DFT results

We ran PBEsol ΔSCF on r²SCAN+rVV10 geometries on a surface O atom (bonded to 2 Al, and to Al of the adsorbate; accepting an H bond from O; level with the adsorbate-free surface's top heavy atom) beside the adsorbed product of the step O-AlMe2* + O3 → O-AlMe(OOOMe)* (earlier: AlMe3 monomer binds at O-H and loses Me as CH4) on hydroxylated α-Al₂O₃(0001) surface with 15.3 bridging OH groups per nm² (0.73 nm⁻² coverage) (remark: its lab check passed, but had no case like this; the product may have lower forms) and found that its core-level O 1s binding energy (from the vacuum level of the adsorbate-free surface, calibrated to one measured line) is 534.04 eV and its core-level O 1s binding-energy shift (relative to the substrate's own line) is -0.30 eV.
When an O atom (in C10H12HfLaO3; bonded to H, Hf and La) of the adsorbed product of the step Hf-O-H* + LaCp3 → Hf-O-La(C5H5)2* + CpH (earlier: HfCl4 binds at O-H and loses Cl as HCl, then H2O replaces the grafted group's Cl with OH, releasing HCl (three times)) on hydroxylated α-cristobalite SiO₂(101) (single silanols, 4.9 OH/nm²) (0.61 nm⁻² coverage) is calculated with HSE06 ΔSCF on r²SCAN+rVV10 geometries (remark: its lab check passed, but had no case like this; the product may have lower forms), the core-level O 1s binding energy (from the vacuum level of the adsorbate-free surface, calibrated to one measured line) is 538.18 eV and the core-level O 1s binding-energy shift (relative to the substrate's own line) is 0.22 eV.